Calculated properties

* SiBAlON glass (28.7 at.% Si, 4.4 at.% B, 3.7 at.% Al, 50.6 at.% O and 12.6 at.% N): r²SCAN+rVV10 (remark: a learned potential made the glass) longitudinal speed of sound 6.58 km/s, transverse speed of sound 3.90 km/s
* amorphous (HfO₂)₀.₄₇₅(La₂O₃)₀.₁₉₄(ZrO₂)₀.₂₇₅(Ta₂O₅)₀.₀₅₆: r²SCAN with HSE06's shift (remark: a learned potential made the glass) theoretical Tauc gap 5.123 eV, refractive index at 633 nm 2.082
* amorphous As₁₁Se₈₉: r²SCAN+rVV10 (remark: a learned potential made the glass; this method failed its lab check; its conductivities tend to be low) Allen-Feldman thermal conductivity (100 K) 0.126 W/(m K), Allen-Feldman thermal conductivity (150 K) 0.132 W/(m K), Allen-Feldman thermal conductivity (200 K) 0.135 W/(m K), Allen-Feldman thermal conductivity (250 K) 0.137 W/(m K), Allen-Feldman thermal conductivity (400 K) 0.138 W/(m K), Allen-Feldman thermal conductivity (500 K) 0.139 W/(m K)
* amorphous Ti74Ba26 oxide: r²SCAN+rVV10 (remark: a learned potential made the glass) mean Born charge (Ba) 2.91 e, mean Born charge (O) -2.45 e, mean Born charge (Ti) 4.74 e